According to r2SCAN, Mn on Mo's site in Mo3Si (Pm-3n) has a Mn Bader charge of 0.39 e, a magnetic moment on the Mn atom of 2.75 μ_B, a V_rel of -2.3 Å³, a minimum Mn-Mo distance of 2.43 Å and a minimum Mn-Si distance of 2.69 Å. At the r2SCAN level, interstitially incorporated Mn in amorphous Si3N4 (charge state q = +1, arithmetic mean over cells) (remark: a learned potential made the glass; the guest binds to a flaw of the glass in some cells) shows a Bader charge of Mn at the start of migration of 1.29 e, a M_tot at the migration IS of 4 μ_B, a closest-atom distance from Mn at the starting site for migration of 2.03 Å and an initial-state strain energy of the glass matrix for migration of 2.57 eV. At the r2SCAN level, Mn on Ta's site in Ta (P42/mnm) (the lowest of the inequivalent sites) shows a Mn Bader charge of -0.47 e, a magnetic moment on the Mn atom of 2.93 μ_B, a V_rel of -6.0 Å³ and a minimum Mn-Ta distance of 2.66 Å. According to r2SCAN, Mn on Al's site at the antiphase boundary on (112) in NiAl (Pm-3m) (with a shift of 1/2[11-1]) (remark: this method probably overstates the magnetism) has a Bader charge on Mn at the site closest to the fault plane of 0.34 e, a nearest-neighbor distance of Mn on the site nearest the fault plane of 2.474 Å, a manganese Bader net charge away from the fault (bulk-like site) of 0.60 e, a shortest bond length of Mn in the bulk-like region away from the fault of 2.514 Å and a relaxation volume Ω_rel in the bulk-like region distant from the fault of 1.2 Å³. At the r2SCAN level, Mn on Ta's site in Ta5N6 (P63/mcm) (the lowest of the inequivalent sites) (remark: a structure wasn't relaxed in its final electronic state) shows a Mn Bader charge of 1.40 e, a magnetic moment on the Mn atom of 4.05 μ_B, a V_rel of -0.3 Å³ and a minimum Mn-N distance of 2.16 Å. At the r2SCAN level, brittle cleavage along a (001) sheet of Mn solutes occupying Mo lattice sites in MoSi2 (I4/mmm) (C11b structure, 2.44 Mn per nm² or 1 per 4 primitive cells of the plane, neutral cell, cut between atomic planes 1.33 Å apart, with Si outermost on both sides, with Mn in the crystal before cleaving) shows a Mn Bader charge of 0.14 e, a minimum Mn-Si distance of 2.567 Å, a magnetic moment on the Mn atom of 1.19 μ_B and an expansion perpendicular to the sheet of -0.06 Å. At the r2SCAN level, Mn substituting for N (MnN) in Ti2AlN (P63/mmc) shows a Mn Bader charge of -1.61 e, a magnetic moment on the Mn atom of 0 μ_B, a V_rel of 16.3 Å³ and a minimum Mn-Ti distance of 2.21 Å. According to r2SCAN, Mn hopping between interstitial positions in Ti3SiC2 (P63/mmc) has a q_Bader(Mn) at the transition state of -0.29 e, a magnetic moment of Mn at the transition state of 3.18 μ_B, a transition-state relaxation volume of 12.8 Å³, a shortest Mn–Si separation in the transition-state geometry of 2.30 Å and a shortest Mn–Ti separation in the transition-state geometry of 2.68 Å.